When Pd(AsF$_6$)$_2$ in P$\bar{1}$ is calculated with r²SCAN+rVV10, the reaction energy for F$_2$ evolution is 4.56 eV per molecule and the mass loss as F$_2$ in the first decomposition step is 23.5 %.